DFT results

Crystal & Symmetry & System & Method & E_f [eV] \\
\hline
Sm₄RhSn₄ & C2/m & neutral vacancy on the Sn sublattice (VSn), under tin-rich conditions & r²SCAN & 2.4 \\
HfTaC2 & P63/mmc & neutral C vacancy, C-rich & r²SCAN & 0.5 \\
Pa₂CuAu₃ & Fmmm & neutral vacancy on the Cu sublattice (VCu), under copper-rich conditions & r²SCAN & 1.2 \\
Cu₂ZnSnTe₃Se & Cm & neutral vacancy on the Se sublattice (VSe), under selenium-rich conditions & r²SCAN+rVV10 & 2.3 \\
Sr₂MgCdAs₂Se & P6₃mc & neutral vacancy on the Se sublattice (VSe), under selenium-rich conditions & r²SCAN & 5.1 \\
FeCoPt₂ & P4/mmm & neutral vacancy on the Fe sublattice (VFe), under iron-rich conditions & r²SCAN & 2.1 \\
LuHf₂N₂ & R-3m & neutral vacancy on the N sublattice (VN), under nitrogen-rich conditions & r²SCAN & 4.4 \\
Sr₄La₃Pd₁₇ & P-43m & neutral vacancy on the Pd sublattice (VPd), under palladium-rich conditions & r²SCAN & -0.2 \\
Ba₂ZrNbO₆ & P-3 & neutral vacancy on the Zr sublattice (VZr), under zirconium-rich conditions & r²SCAN & 2.4 \\
InZr₃N₂ & P6₃/mmc & neutral vacancy on the N sublattice (VN), under nitrogen-rich conditions & r²SCAN & 3.7 \\
Ca₃Sc₈ThO₁₆ & Pmn2₁ & neutral vacancy on the O sublattice (VO), under oxygen-rich conditions & r²SCAN & 6.8 \\
galena (PbS) & - & neutral vacancy on the Pb sublattice (VPb), under lead-rich conditions & r²SCAN+rVV10 & 1.9 \\